Computed values

Hf2BSe in No. 194 by PBEsol => density of states within about 0.2 eV of the Fermi level 0.416 states/eV per atom
ZnIn2SnN4 in No. 82, shear strain of +2.25% between the [100] and [001] directions by PBEsol (remark: without LO-TO splitting) => top optical phonon 606 cm-1
Ca2Ag3 in No. 71 by PET-OMat-S (machine-learned potential) => shear modulus (Hill average) 14.50 GPa, Young's modulus (Hill average) 39.19 GPa, Poisson's ratio (Hill average) 0.351, longitudinal speed of sound in a polycrystal 3.429 km/s, transverse speed of sound in a polycrystal 1.641 km/s, elastic Debye temperature 188.1 K
ZrTaIr2 in No. 6 by PBEsol => lowest optical phonon at the zone centre (negative if imaginary) 96.96 cm⁻¹, electron-phonon coupling constant λ 0.626, electrons' mean free path at 300 K 5.083 nm
LiK2BiF6 in No. 148 by WC => calculated smallest direct gap 4.838 eV
In2Al4N3As3 in No. 156 by LDA => density of states within about 0.4 eV of the Fermi level 0.103 states/eV per atom
NbPt2S2Se4 in No. 156 by HSE06 => density of states within about 0.2 eV of the Fermi level 0.218 states/eV per atom
InGa4AlSb6 in No. 156 by MACE-MPA-0 (machine-learned potential) => volume 30.8 Å³/atom
LiZnAsO4 in No. 82 by PET-OMAD-S+D3(BJ) (machine-learned potential) => bulk modulus 59 GPa
Sr2TaNbF14 in No. 6 by HSEsol => calculated band gap 6.87 eV
NbZn2Ga in No. 123, under uniaxial strain of -1.5% in the [100] direction by PET-OMat-S (machine-learned potential) => volume 15.4 Å³/atom
BaPb3O4 in I4mm, on the lattice of SrPb3O4 by MACE-MPA-0 (machine-learned potential) (remark: without LO-TO splitting) => top optical phonon 444 cm-1